DFT results

At the r²SCAN+rVV10 level, a surface Ru atom (bonded to 9 Ru, and to W of the adsorbate; level with the adsorbate-free surface's top heavy atom) beside the adsorbed product of the step WF6 → WF5* + F* on bare Ru(0001) (coverage 0.99 per nm²) (remark: the product may have lower forms) shows a minimum Ru–Ru bond length of 2.60 angstrom, a maximum bond distance r_max(Ru–Ru) of 2.80 angstrom and a Ru–W bond length to the adsorbate of 2.30 angstrom.